First-principles data

Calculations on BaCuO$_{6}$I (P$\bar{3}$1c) with SevenNet-l3i5 (machine-learned potential) yield a formation energy per atom of -1.05 eV per atom.

With LDA, we obtain for ordered Sr$_{2}$Zn$_{0.5}$Cd$_{0.5}$Ge$_{2}$OS$_{6}$ (P$\bar{4}$) (remark: doubtful: it includes the strain energy of another functional's geometry) a formation energy per atom of -1.36 eV per atom.